monoclinic BaZnP (barium zinc phosphide) [No. 12] by r²SCAN -> formation energy -0.86 eV/atom
trigonal Ca$_3$PdAl$_3$Ge$_2$ (calcium palladium aluminum germanide) [No. 157], Ga atom occupying a Ge lattice site, 1 in every 6 substituted by r²SCAN -> substitution energy 0.70 eV
PbSnSe2, neutral Pb-on-Se antisite (next to 3 Pb) in a sheet, 36-atom cell by r2SCAN+rVV10 (remark: doubtful) -> work function 5.38 eV
trigonal Mg$_2$Zn$_6$S$_5$Se$_3$ [No. 156], Hg atom occupying a Zn lattice site (site 3 of 6), 1 in every 18 substituted by M06-SX -> calculated widest gap near the Fermi level 2.708 eV, calculated gap between filled and empty levels 2.708 eV
Zr2VCu3 [R-3m] by GGA-PBEsol -> volume 15.0 Å³/atom
trigonal Al$_4$N$_3$P [No. 156] by GGA-PBEsol -> lowest optical phonon at the zone centre (negative if imaginary) 97.85 cm⁻¹
RbAgO2 [Pmmm] by GGA-PBEsol -> shear modulus (Hill average) 22.54 GPa, Young's modulus (Hill average) 58.50 GPa, Poisson's ratio (Hill average) 0.297, longitudinal speed of sound in a polycrystal 3.778 km/s, transverse speed of sound in a polycrystal 2.028 km/s, elastic Debye temperature 261.9 K
rhombohedral Zr$_3$N$_2$ (zirconium nitride) [No. 160], (11-20) surface, 9.6 Å thick film by r2SCAN+SOC -> density of states within about 0.2 eV of the Fermi level 0.653 states/eV per atom
Cd2Zn3S2Te3 [Cm] by Stillinger-Weber (force field) -> volume 26.7 Å³/atom
TiMo3Te8 [Pmm2], Bi substituting for Te (site 3 of 4), 1 in 16 by LDA (remark: doubtful: it includes the strain energy of another functional's geometry) -> substitution energy 1.15 eV
orthorhombic Ga$_7$BAs$_4$Sb$_4$ [No. 38] by SCAN+rVV10 -> calculated gap between filled and empty levels 0.089 eV
rhombohedral intermetallic Pd$_3$Au$_2$In$_2$Sn [No. 160], Pt atom occupying a Pd lattice site (next to 4 Au, 4 In and 3 Pd), with 16.7% platinum by r²SCAN -> lattice constant a 4.426 Å, mean distance from the doped site to its 11 nearest neighbours 2.841 Å
rhombohedral Y$_8$P$_3$Se$_4$S [No. 166] by MVS -> density of states within about 0.4 eV of the Fermi level 0.326 states/eV per atom
trigonal Mg$_2$CdHgSe$_4$ (magnesium cadmium mercury selenide) [No. 156], (11-20) surface, 10.7 Å thick film by HSE06 -> electron affinity 4.00 eV
triclinic Y$_6$CoBr$_{10}$ (yttrium cobalt bromide) [No. 2], (001) surface, 8.4 Å thick film by r²SCAN -> electron affinity 3.71 eV
cubic intermetallic PdCuAl$_2$ [No. 225], Au atom occupying a Pd lattice site, 1 in every 8 substituted by GGA-PBEsol -> substitution energy 1.29 eV